AlCl₃(ads) → AlCl₂(ads) + Cl(ads) on Al₃Ti(110) (Al termination, Ti precoverage 17.9 nm⁻²), supercell area of 1.4 nm² | rev-vdW-DF2 (remark: this method missed its lab check on clean surfaces' barriers; the surface itself rearranges; the program warned about an electronic state) | transition-state energy referenced to the vapour-phase reactant: -3.30 eV | transition-state destabilization relative to the clean surface, both energies referenced to the gas (positive = less stable): -1.48 eV
InGaZnO₄ in a low-density amorphous state at 4.75 g/cm³, Ga atom (neighbours O at 1.81, 1.84, 1.90 and 1.91 Å; nearest metal Ga at 2.80 Å; 4.74 Å from the defect) at an O vacancy with one H 4.1 Å away (charge 0; as H on metal; the missing O was bonded to 1 In and 2 Ga; the metals nearest to the vacant site are In at 1.7 Å, Ga at 2.3 Å, Zn at 2.3 Å, Zn at 3.8 Å and Ga at 3.8 Å) | LAK on r2SCAN geometries (remark: not checked against measurements; a learned potential made the glass; the isotropic part lacks core polarization; this form is never the stable one in HSE06) | isotropic hyperfine coupling a_iso of gallium-69: 90.0 MHz | principal ⁶⁹Ga hyperfine coupling constant of smallest magnitude: 85.0 MHz | ⁶⁹Ga hyperfine tensor eigenvalue of second-largest magnitude: 86.0 MHz | ⁶⁹Ga hyperfine principal value (largest in magnitude): 98.0 MHz
bare (1̄11)-oriented monoclinic HfO₂ surface, ordered monolayer of the carboxylic acid C8H8O2 (R-COOH → RCOO* + H*, R = benzyl, H* on a surface anion), molecular coverage 2.29 nm⁻², 1 per periodic cell | r2SCAN+rVV10 on rev-vdW-DF2 geometries (remark: not checked against measurements) | energy change per molecule on reaction of the gas with the uncoated surface (negative if energy is released): -3.48 eV
C (Fd-3m), Nb on C's site, net spin 0 μB at charge +1 and 1 μB at charge 0 | r2SCAN (remark: such energies were too low in their lab check) | vertical emission energy for radiative capture of an electron by the defect in charge state +1: 1.64 eV | vertical absorption energy for exciting an electron from the defect at charge 0 to the conduction band: 2.91 eV | vertical emission energy for radiative hole capture at charge state 0: 1.45 eV | vertical hole photoionization energy of the defect in charge state +1: 2.72 eV
Cu at the Σ5(001) twist GB in fcc Ir, with 1.35 solute atoms per square nanometre | PBEsol (remark: the same calculation in r2SCAN missed its lab check) | min. E_seg, E(most stable segregation site) − E(most stable site in bulk Ir): -0.26 eV
Sn_Al substitution at the Σ3 (111)[11̄0] STGB in CsCl-type NiAl, with 1.76 solute atoms per square nanometre | PBEsol (remark: not checked against measurements) | minimum E_seg with respect to an equivalent bulk NiAl site (negative if bound): -0.82 eV
H interstitial in amorphous In-Sn-Zn-O (In:Sn:Zn = 3:1:2), structure 2, 145 atoms per cell, EF = EC, μ = ½E(H₂) | HISS (remark: a learned potential made the glass; the activation energy is too high, to judge by measurements on In-Ga-Zn oxides) | formation energy of the most stable site plus percolation barrier for migration, charge +1: 0.10 eV
Lu2Ni2In (Cmmm), with the a axis shorter than b | r2SCAN (remark: not checked against measurements) | dimensionless electron–phonon coupling λel-ph: 0.264 | transport e-ph coupling strength in the a direction, λtr,a: 0.274 | transport e-ph coupling strength in the b direction, λtr,b: 0.250 | transport EPC constant λtr (c axis): 0.317 | ωln (log-averaged phonon frequency): 12.4 meV
SiCl₄* → SiCl₃* + Cl* on Co/Si-terminated CoSi(100) with 2.6 acac per nm², 1.56 nm² cell, acac: acetylacetonate | optB88-vdW//rev-vdW-DF2 (remark: the same calculation in rev-vdW-DF2 missed its lab check on clean surfaces' barriers) | forward barrier Ea,fwd, referenced to the adsorbed reactant: 1.39 eV | transition-state energy referenced to the vapour-phase reactant: 0.78 eV
amorphous indium gallium zinc oxide with an atomic ratio of In:Ga:Zn = 2:3:1, O atom (neighbours Ga at 1.81 Å (which has 4 O), Ga at 1.86 Å (4 O), In at 2.12 Å (6 O); 2.06 Å from the defect) at an O vacancy (charge +2; the missing O was bonded to 1 In and 2 Ga; nearest metals Ga at 2.3 Å, Ga at 2.4 Å, In at 2.6 Å, Zn at 2.8 Å and Ga at 3.1 Å) | r2SCAN with half a core hole (remark: such values missed their lab check; a learned potential made the glass; includes a lasting rearrangement of the glass) | O K-edge absorption onset shift relative to the same atom without the defect: 0.24 eV | O K-edge XAS spectral centroid relative to that of the same atom in the absence of the defect: -0.18 eV
α-cristobalite SiO2(101) with 4.9 single silanols per nm², N atom (in a molecule with no bond to the surface; bonded to 2 C and Si; accepting an H bond from O) of intact adsorbed SiH3(NEt2), coverage 0.61 per nm² | PBEsol ΔSCF on r2SCAN+rVV10 geometries (remark: its lab check passed, but had no case like this) | N 1s core-level binding energy (CLBE, from the surface's pre-adsorption vacuum level, aligned to one measured peak): 404.55 eV
amorphous indium gallium zinc oxide with an atomic ratio of In:Ga:Zn = 3:2:1, nearest metal to an H on metal at an O vacancy holding one H (charge +1) | LAK ΔSCF on r2SCAN geometries (remark: not checked against measurements; a learned potential made the glass; without the cell's charged background, about 0.2 eV higher per unit of positive charge; some sites include a lasting rearrangement of the glass) | Ga 2p BE shift vs. the defect-free film's Ga mean (average of 13 Ga sites): 0.13 eV | Ga 2p CLS (min. of 13 Ga sites, site BE minus average Ga BE in the defect-free film): -0.45 eV | Eb(Ga 2p, highest of 13 Ga sites) − Eb(Ga 2p, defect-free film mean): 0.48 eV | Ga 2p core-level binding energy shift relative to the Ga average in the defect-free film, averaged over the 7 sites bonded to 3 O and 1 H: 0.17 eV | Ga 2p core-level binding energy shift relative to the Ga average in the defect-free film, averaged over the 6 sites bonded to 4 O and 1 H: 0.07 eV | In 3d BE shift vs. the defect-free film's In mean (average of 10 In sites): 0.09 eV
the reaction CH3* → CH2* + H* on Si-terminated Mo5Si3(110) | r2SCAN+rVV10//rev-vdW-DF2 (remark: not checked against measurements) | reaction energy at infinite separation of the adsorbed species: -0.08 eV
fluorinated α-Al₂O₃(0001) with 15.3 F/nm², ligand transfer F* + AlCl2(CH3) → Cl* + AlFCl(CH3), which hands Cl to a top Al atom (originally bonded to 3 O and 3 F), 1.37 nm² supercell | RPBE//r2SCAN+rVV10 (remark: not checked against measurements; a surface atom is also pulled from its site; the product has a lower form) | reaction energy from the separated reactants to the separated products: 1.73 eV | E_des of the gaseous product: 0.71 eV
elementary step cyclo[C(CH₂CH₃)CH(O)CHCHCH]* → (EtCp)* + O* over Rh(100) | harmonic transition-state theory on optB88-vdW//rev-vdW-DF2 (remark: the same calculation in rev-vdW-DF2 missed its lab check on barriers) | base-10 logarithm of the forward reaction rate constant in s⁻¹ at 200 °C: 6.6 | base-10 logarithm of the forward reaction rate constant in s⁻¹ at 300 °C: 7.8 | base-10 logarithm of the forward reaction rate constant in s⁻¹ at 400 °C: 8.7 | log10 of the reverse rate constant in s⁻¹ at 300 °C, per site at unit coverages: -0.6
CH₃CHCH₂* dissociation to CH₃CHCH* + H* on the Ti₅Si₃(0001) surface exposing both Si and Ti | r2SCAN+rVV10//rev-vdW-DF2 (remark: not checked against measurements; run without spin, with rev-vdW-DF2's change with spin added; the program warned about an electronic state) | reaction energy at infinite separation of the adsorbed species: -1.21 eV